Calculated properties

With GGA-PBEsol, we obtain for interstitial C at the Σ3 (112)[1-10] symmetric tilt grain boundary in fluorite CoSi2 (solute coverage 0.96 atoms/nm²) (remark: not checked against measurements) a segregation energy from the same sort of site in bulk CoSi2 (negative if bound) at the most stable site of -0.59 eV.